{"compound": "La2AlGe2", "space_group": "C2/c", "system": "(20-1) surface", "method": "RPBE", "remark": "on (20−1), next to Al, Ge and La", "dissociative chemisorption energy of N2 with fragments on neighbouring sites at the RPBE level [eV]": -1.22}